Computed values

Formula; System; Method; Remark; Layer-averaged bond length for cation layer 7 (layer 1 at the face with the higher vacuum level) [Å]; Layer-averaged bond length for cation layer 8 (layer 1 at the face with the higher vacuum level) [Å]
freestanding Hf0.5Zr0.5O2 membrane with (110) faces and 8 cation layers, derived from the monoclinic P21/c polymorph; alternating Hf/Zr layers, NH substituted for O at 1 site(s) per 38 Å² cell on each side; r²SCAN+rVV10; "not checked against measurements; sensitive to the arrangement of H"; 2.135; 2.083